First-principles data

According to ωB97M-V//ωB97X-D3(BJ), gaseous pyrazine (remark: more diffuse functions might bind the anion more; the ion is at best metastable) has an EA_adiab of -0.03 eV.
According to DLPNO-CCSD(T)/CBS//B3LYP-D4 plus ωB97M-V/SMD solvation, the aqueous cleavage of the Si-O bond of Si(OH)2F-OSi(OH)3 (a cluster model of SiO2) by water (3 further explicit waters, in pure water, associative path) (remark: this method missed its lab check; the change with temperature is unreliable) has a log10 of the Eyring rate constant per bond (s⁻¹) in pure water at 80 °C of 2.0 and a log10 of the Eyring rate constant per bond (s⁻¹) in pure water at 160 °C of 2.0.